crystal & symmetry & system & method & remark & result & experimental value \\
\hline
Nb4CrN5 & I4/m & (001) surface, 6.5 Å film & r2SCAN & - & average distance from each atom to its closest neighbor 2.114 angstrom; height difference between the highest and lowest nuclei in the film 4.540 angstrom; minimum atomic pair distance r$_{min}$ 2.015 angstrom & - \\
(0 1 0) antipolar orthorhombic hafnium oxide surface & - & t$_{film}$ = 5.0 Å & HSE06 & - & calculated E$_g$ (direct) 5.406 eV & bulk HfO2 (phase not stated): smallest direct gap = 5.9 eV \\
Fe8 Mo3 Ru1 & P3m1 & neutral iron vacancy defect (site 4 of 4), 36-atom supercell, elemental reference states & PBEsol & - & formation enthalpy 1.9 eV & - \\
SrMn2F6 & P-31m & - & PBEsol & - & elastic stiffness c44 33.23 GPa; highest spin moment of any atom 4.351 Bohr magnetons; Voigt-Reuss-Hill Poisson ratio ν$_{VRH}$ 0.350; polycrystalline longitudinal sound velocity 4.989 km s⁻¹; aggregate shear-wave velocity V$_S$ 2.393 km s⁻¹; Debye temperature from elastic constants 324.6 K & - \\
Ag1 Na1 S4 Sn1 Zn1 & I$\bar{4}$ & - & HSE06 & - & average electron effective mass 0.24 mₑ & - \\
4H-NbSe2 & P-6m2 & Te substituting for Se (site 1 of 4), 12.5% Te & HSE06+D3(BJ) & - & density of electronic states g(E) within roughly 0.4 eV on either side of the Fermi level 0.610 states/eV per atom & - \\
MgZnSi2O6 & C2/c & - & HSE06 & - & calculated electronic band gap 6.0 eV & - \\
Ca8 N4 P1 & F$\bar{4}$3m & - & PBEsol & - & density of electronic states g(E) within roughly 0.4 eV on either side of the Fermi level 0.196 states/eV per atom; Voigt–Reuss–Hill shear modulus 9.88 GPa; Young's modulus E in the Hill approximation 27.86 GPa; elastic stiffness c11 56.64 GPa; elastic stiffness c12 49.50 GPa; elastic stiffness c44 18.95 GPa & - \\
ZrTi2Sn2S10 & C2/m & - & r2SCAN+D3(BJ) & - & average electron effective mass 0.61 mₑ & - \\
Ge3 Si7 Sn4 & P1 & neutral germanium vacancy defect (next to 3 Si and 1 Sn), 28-atom supercell, elemental reference states & MACE-MPA-0 (machine-learned potential) & doubtful: a label or description may not fit the structure that was computed & formation enthalpy 0.6 eV & - \\
Sc3 Si5 & P31m & neutral silicon on the scandium site, 24-atom simulation cell & LDA & doubtful: the average over energy may be far from the value at the Fermi level itself, and can even change the other way & density of electronic states g(E) within roughly 0.4 eV on either side of the Fermi level 0.367 states/eV per atom & - \\
Cu2 O4 Zn1 & C2/c & - & r2SCAN & - & lattice constant a 7.563 angstrom; cell length b 9.501 angstrom; c lattice constant 5.348 angstrom & - \\
FeCo7 & P-6m2 & (11-20) surface, 3.7 Å film & PBEsol & - & density of electronic states g(E) within roughly 0.2 eV on either side of the Fermi level 1.180 states/eV per atom; spin polarization near the Fermi level -73.82 %; highest spin moment of any atom 2.929 Bohr magnetons & - \\
CdZn7O8 & P3m1 & neutral Zn vacancy (site 3 of 7), 48-atom cell & PBEsol & doubtful: the moment doesn't fit the electron count, so bands are partly filled on this k-mesh & calculated energy of the lowest unoccupied state relative to the highest occupied state 0.000 eV & - \\
(0 0 1) Bi2 Ir1 surface & C2/m & t$_{film}$ = 11.7 Å & PBEsol & - & average distance from each atom to its closest neighbor 2.732 angstrom; height difference between the highest and lowest nuclei in the film 9.696 angstrom; minimum atomic pair distance r$_{min}$ 2.679 angstrom & - \\
Sn3Ge2Si3 & Pmm2 & neutral Ge-on-Sn antisite (site 2 of 3), 32-atom cell, from the pure elements & rSCAN & - & formation enthalpy -0.2 eV & - \\
Ge2 La1 Ru2 Sr1 & P4mm & hafnium dopant on a lanthanum site, substituted fraction x = 1/4 & HSE06 & - & density of electronic states g(E) within roughly 0.4 eV on either side of the Fermi level 0.491 states/eV per atom & - \\
N7 Nb1 Ti4 Zr2 & Immm & - & PBEsol & - & density of electronic states g(E) within roughly 0.4 eV on either side of the Fermi level 0.407 states/eV per atom & - \\
Zr4AuSnC2 & P-6m2 & Zn substituting for Au, 1 in 4 & HSE06 & - & density of electronic states g(E) within roughly 0.4 eV on either side of the Fermi level 0.431 states/eV per atom & - \\
B2 Fe1 Ta2 & P4/mbm & phosphorus dopant on a boron site, substituted fraction x = 1/12 & r2SCAN & - & lattice constant a 5.911 angstrom; c lattice constant 3.277 angstrom; mean distance between the dopant and the closest atom 1.994 angstrom; relative change in volume per atom 1.787 % & - \\
Bi1 P1 Ti2 & P6$_3$/mmc & - & HSE06 & - & density of electronic states g(E) within roughly 0.2 eV on either side of the Fermi level 0.265 states/eV per atom & - \\
Ag2 K1 Sb1 Se4 & I$\bar{4}$2m & - & HSE06 & - & formation energy per atom -0.5 eV atom⁻¹ & - \\
Cs1 H1 Se1 & - & (100)-oriented film, ≈10-Å-thick layer with the outermost Cs substituted by Tl, indices in the ordered crystal's lattice basis & r2SCAN & - & electron affinity 2.6 eV & - \\
Co1 Cr3 & Pm$\bar{3}$n & - & r2SCAN & - & density of electronic states g(E) within roughly 0.4 eV on either side of the Fermi level 0.921 states/eV per atom; spin polarization near the Fermi level 4.73 %; highest spin moment of any atom 1.420 Bohr magnetons & - \\